formula; space group; functional; remark; energy of formation [eV/atom]; observed
Ga2PtRu; #123; DFT (LDA); -; -0.52; -
ZrSn2S3Te3; #156; hybrid DFT (HSE06); doubtful: it includes the strain energy of another functional's geometry; -0.60; -
Al2TaNb; #65; r2SCAN+rVV10; doubtful: it includes the strain energy of another functional's geometry; -0.31; -
MoNbTaP3; #8; MS-PBEl; doubtful: it includes the strain energy of another functional's geometry; -0.81; -
AlInSc2N4; #10; PET-OMAD-S (machine-learned potential); -; -1.25; -
Zr2SSe2Te; #8; rVV10; -; -1.28; -
Nb2InScS8; #3; hybrid DFT (HSE06); -; -1.01; -
Sn5C3Si2; #8; DFT (r2SCAN); -; 0.64; -
ScAgPb; F-43m; DFT (LDA); -; -0.37; -
CuCaTeF; #129; PET-MAD-S 1.6 (machine-learned potential); -; -2.06; -
W5Ta3; #25; BLYP; doubtful: it includes the strain energy of another functional's geometry; 0.06; -
InAl3N3P; Pm; hybrid DFT (HSE06); doubtful: it includes the strain energy of another functional's geometry; -0.82; -
ZnHgCdS3; #156; PET-MAD-S 1.6 (machine-learned potential); -; -0.66; -
In4Se3S2; #12; DFT (LDA); doubtful: it includes the strain energy of another functional's geometry; -0.52; -
M'-type TaGdO4; -; DFT-PBEsol; -; -3.31; -
AlCuZr; #194; hybrid DFT (HSE06); doubtful: it includes the strain energy of another functional's geometry; -0.40; -
CdZnLi2Rb2Se4; #21; r2SCAN+D3(BJ)-ATM; -; -1.25; -
Hf2PbSrS4O2; #44; DFT (r2SCAN); -; -2.19; -
Al3InP3As; #6; hybrid DFT (HSE06); -; -0.60; -
AlGaP2; #10; DFT-PBEsol; -; -0.28; -
RbCs3S2; #115; DFT (r2SCAN); -; -1.22; -
Ge5S3Te2; #12; DFT (r2SCAN); -; -0.06; -
Ga2Sc; #191; DFT-PBEsol; -; -0.61; -
GaNaSiO4; #82; DFT (LDA); -; -2.57; -
CuNi2Pt3; #123; PET-OMat-S (machine-learned potential); -; -0.11; -
Sr2SiO4; #139; RPA@r2SCAN; -; -3.13; Sr2SiO4 (phase not stated): formation enthalpy = -2304.5 kJ/mol (298 K)
ReMgBa2O6; #225; DFT-PBEsol; -; -2.57; -
Al6Pt4RhNi; #139; DFT (r2SCAN); -; -0.95; -
SnBaK2I6; #146; rev-vdW-DF2; -; -1.55; -
Y2Lu3Mg; #123; SevenNet-l3i5 (machine-learned potential); -; 0.01; -
Mg3ZnO2S2; C2; r2SCAN-L; doubtful: it includes the strain energy of another functional's geometry; -1.89; -
TaNaO2; #194; DFT-PBEsol; -; -2.30; -